r²SCAN predicts that Co₂La₂Br (P6̄m2, no. 187) has a mean ε2 over 800–2500 nm (interband only, no Drude term) of 19.
r²SCAN gives ZrV2Ga2 (I4/mmm) a mean ε2 over 800–2500 nm (interband only, no Drude term) of 28.